Computed values

crystal; space group; method; remark; heat of formation [eV/atom]
SnGe7; P-4m2; r2SCAN meta-GGA; -; 0.0
CdZn2S2Te; P3m1; DFT-LDA; -; -0.6
RbNaIn2Si2; P4mm; HSE06 hybrid DFT; -; 0.1
CdHg2Zn2Se5; R3m; r2SCAN+SOC; doubtful: it includes the strain energy of another functional's geometry; -0.6